{"compound": "wurtzite gallium nitride", "system": "+1.6% equibiaxial strain in (11-20), other strain components zero", "method": "PBE+D3", "E_strained − E_unstrained [meV per atom]": 7.549, "average in-plane stress (σ_xx + σ_yy)/2 (tensile > 0) [GPa]": 6.485}
{"compound": "B6Sb5As", "space_group": "Cm", "method": "DFT-PBEsol", "ρ_calc [g/cm3]": 6.037, "mean NN distance [Å]": 2.180, "length of lattice vector a [Å]": 6.317, "lattice constant b [Å]": 10.95, "lattice parameter c [Å]": 6.316, "β (conventional cell) [°]": 109.4}